Calculated properties

crystal	case	theory	remark	result
substrate-free HfO₂ film 6 cation layers thick, cut parallel to the (010) plane of the antipolar Pbca crystal	indexed on a 10.0 × 5.2 × 5.0 Å cell, at +1.5% biaxial strain, bare	r2SCAN+rVV10	the same calculation in HSE06 missed its lab check; the k-mesh can miss a band edge	bulk-referenced ionization potential (average of the two surfaces) 8.56 eV
a free-standing (101) film of 8 cation layers cut from polar orthorhombic (Pca21) Hf0.5Zr0.5O2	polar axis c, Hf and Zr in alternate planes, with 1 × (F⁻ added on the positive face and O replaced by F on the negative face) per 37 Å² cell	HSE06 on r2SCAN+rVV10 geometries	this method missed its lab check; the k-mesh can miss a band edge	bulk-referenced ionization potential of the positively polarized surface 7.76 eV; depth of the bulk valence band maximum below the vacuum level of the negative polar face 8.24 eV
freestanding (011)-oriented ZrO₂ thin film 8 cation layers thick, cut from the ferroelectric orthorhombic Pca2_1 phase	polar axis c, with 3 NH3 taken up on each face per 38 Å² cell	one-shot HSE06 on r2SCAN+rVV10 orbitals and geometries	not checked against measurements; it may have no barrier to the lower form; some molecules are loosely bound and turn easily; sensitive to the arrangement of H; only metastable; the k-mesh can miss a band edge	ionization potential of the positively poled surface 4.40 eV; ionization potential (IP) of the negative polar face 5.23 eV; depth of the conduction band minimum below the vacuum level of the positive polar face 0.75 eV; P− surface electron affinity 1.58 eV; calculated band gap Eg (counting any surface states) 3.65 eV
6-cation-layer rutile (P42/mnm) TiO₂(101) slab in vacuum	bare	one-shot HSE06 on r2SCAN+rVV10 orbitals and geometries	not checked against measurements; the k-mesh can miss a band edge	VBM depth below the mean vacuum level of the two faces 7.67 eV
free-standing (110) film of 8 cation layers cut from zinc blende (F-43m) AlN	indexed on a 4.4 × 4.4 × 4.4 Å cell, bare	one-shot HSE06 on r2SCAN+rVV10 orbitals and geometries	this method missed its lab check; the k-mesh can miss a band edge	bulk-referenced ionization potential (average of the two surfaces) 7.04 eV
free-standing β-Ga₂O₃ (001) slab (C2/m phase) with 4 cation layers	indexed on a 12.2 × 3.0 × 5.8 Å cell, bare	r2SCAN+rVV10	the same calculation in HSE06 missed its lab check; it may have no barrier to the lower form; only metastable; the k-mesh can miss a band edge	IE from the bulk valence band edge (higher-E_vac face) 9.48 eV; depth of the bulk valence band maximum below the lower of the two surface vacuum levels 8.06 eV